Computed values

| Formula | Symmetry | System | Theory | Remark | Result |
|---|---|---|---|---|---|
| ferroelectric orthorhombic HfO2 | - | Lu substitutional on Hf, charge +1, spin 1, about C1 symmetry, nucleus: Hf with 7 O at 2.05 to 2.21 Å, 2.16 Å from the atom with the most spin | DD-PBE0 on HSE06 geometries | a lower, rearranged state exists; the electron may be partly the host's own | ∫(ρ↑ − ρ↓) dV over the atom's Voronoi cell -0.018 electrons |
| beta-Si3N4 | - | B substitutional on Si, neutral, 1 unpaired electron, 1e20 defects/cm³ | PBEsol (partly with r2SCAN force constants) + T-matrix and Boltzmann transport | the same calculation in r2SCAN missed its lab check; leaves out scattering by the defect's spin or reorientation; this method makes the pure crystal's conductivity far too high; sensitive to a small gap between the defect's levels | defect contribution to the mean phonon scattering rate at 2 THz 0.52 ns⁻¹; defect contribution to the mean phonon scattering rate at 3 THz 3.6 ns⁻¹; defect contribution to the mean phonon scattering rate at 4 THz 4.1 ns⁻¹; defect contribution to the mean phonon scattering rate at 6 THz 25 ns⁻¹; defect contribution to the mean phonon scattering rate at 8 THz 63 ns⁻¹; defect contribution to the mean phonon scattering rate at 12 THz 89 ns⁻¹ |
| one-third dissociated H2S monolayer on zinc-blende ZnS(110) (one molecule per surface Zn, fragments SH and H) | - | band of the Mo-O stretch of O bonded to Mo (the lower in wavenumber of 2 such; one mode per cell) at the reacting site after the step S-H* + MoO2Cl2 → S-MoO2Cl* + HCl, 1.2 nm² cell | r2SCAN+rVV10 | not checked against measurements; the product may have lower forms | IR intensity per cell with the field normal to the surface 12 km/mol |
| ferroelectric o-phase (Pca21) HfO2 (001) layer between two grounded O-terminated IrO2 (100) contacts | - | 8 cation planes thick, rutile IrO2 strained to fit the film, abrupt single-domain model, polarization counted from cubic fluorite, polarized from bottom to top, with one O moved from the film's outermost layer into the electrode at the top interface, one per 79 Å², neutral cell, planes counted from the interface that the polarization points away from | r2SCAN+rVV10 | not checked against measurements; the electrode is strained by up to 5.1%; the film became distorted at an interface | average atoms-in-molecules (AIM) charge per cation in cation layer 1 2.64 e; average atoms-in-molecules (AIM) charge per cation in cation layer 2 2.66 e; average atoms-in-molecules (AIM) charge per cation in cation layer 3 2.66 e; average atoms-in-molecules (AIM) charge per cation in cation layer 4 2.66 e; average atoms-in-molecules (AIM) charge per cation in cation layer 5 2.66 e; average atoms-in-molecules (AIM) charge per cation in cation layer 6 2.65 e |
| (0001) face of bare cobalt | - | ordered monolayer of the carboxylic acid C13H23F3O2 (R-COOH → RCOO* + ½ H2, R = 12,12,12-trifluorododecyl), 3.17 molecules per nm², 1 per cell | optB88-vdW on rev-vdW-DF2 geometries | not checked against measurements | monolayer formation energy per molecule from the uncoated substrate and the vapor (negative values favorable) -2.45 eV |
| amorphous In-Zn oxide (In:Zn = 1:5) | - | O atom (bonded to 3 Zn; to 4 Zn without the defect; 2.48 Å from the defect) at interstitial H (charge +1; as a hydroxyl; nearest metals Zn at 2.2 Å, Zn at 2.3 Å, Zn at 2.5 Å, Zn at 2.8 Å and Zn at 2.9 Å) | HSE06 on r2SCAN geometries | such values missed their lab check; a learned potential made the glass | oxygen-17 quadrupolar coupling C_Q 4.15 MHz |
| Ag/Au(111) (single adatom, 1.5% biaxial compression) | - | - | r2SCAN+rVV10 | - | d_min(adatom–Au) at the saddle point of the lowest-energy hopping path 2.66 Å; height above the topmost atom of the clean surface at the saddle point of the lowest-barrier hop 2.09 Å; q_Bader(TS), lowest-barrier hop 0.27 e; Hirshfeld spin moment (absolute value) of the diffusing adatom at the top of the lowest hopping barrier 0.00 μB |
| regular Al–O bond near the Al2O3/GaN(0001) interface | - | 1.1 Å into the amorphous Al2O3 from interface 2, the N face, (000-1), of GaN against Al2O3, total charge 0, reaction: Al-O + H2 → Al-H + H-O | HISS + transition-state theory with a kT/h prefactor | one path at one site in one model; not checked against measurements | decadic logarithm of the forward rate constant in 1/s, corrected for zero-point energy, at 125 °C -9.2; decadic logarithm of the forward rate constant in 1/s, corrected for zero-point energy, at 400 °C 0.1; log10 k_r (s⁻¹, ZPE-corrected, T = 125 °C) 8.3; log10 k_r (s⁻¹, ZPE-corrected, T = 400 °C) 10.4 |
| Cu at the coincidence-site interface joining Rh(111) to TiN(001) | - | one solute atom per 1.00 nm², matched at 16:11 surface cells, rotated by 4.3°, TiN strained by 2.4% and -0.8% | r2SCAN | not checked against measurements; an idealized interface, with no sites tried inside the TiN; the host has moments that may be an artifact; may not be fully relaxed | ΔE_seg^s, bulk Rh substitutional site → Rh fracture surface (negative if segregation is favored) -0.37 eV |
| glassy HfAl2O5 | - | one N2 molecule, at one cell's bottleneck, in a ring of 3 Al, 2 Hf and 5 O atoms, centred 1.62 Å from the nearest atom of the undisturbed glass, closest contact N to O 2.20 Å, at the transition state | r2SCAN+rVV10 | a learned potential made the glass; bonds of the glass change; for the intact gas, which may also react with the glass | harmonic wavenumber ν̃ of the highest-frequency guest mode in a rigid glass matrix 2240 cm⁻¹; 2nd highest guest harmonic frequency in the frozen-host approximation 430 cm⁻¹; ω_harm of the guest (3rd highest mode, fixed host) 380 cm⁻¹; guest harm. vib. freq. (4th highest, glass fixed) 320 cm⁻¹; guest harm. vib. freq. (5th highest, glass fixed) 290 cm⁻¹ |
| orthorhombic NiSi | Pnma | pair of substitutional platinum (replacing nickel) and interstitial hydrogen atoms, MnP type structure, 96-site supercell, 2.18 Å apart, sharing 1 host neighbour, H beside 2 Ni and 2 Si | r2SCAN | - | closest H-Ni contact 1.70 Å |
| Al(EtCp)Cl2 adsorbed on Al/Ru-terminated RuAl(110) | - | - | rev-vdW-DF2 | an adsorbate's ring lies on the surface, and has nearly left its metal | minimum bond length from adsorbed-species aluminum to surface ruthenium 2.59 Å; shortest aluminum-aluminum bond from adsorbate to surface 2.60 Å; minimum bond length from adsorbed-species carbon to surface ruthenium 2.25 Å; minimum bond length from adsorbed-species chlorine to surface ruthenium 2.59 Å; d_max(C-C) within the adsorbate 1.54 Å; d_Al–C of the adsorbed species 2.02 Å |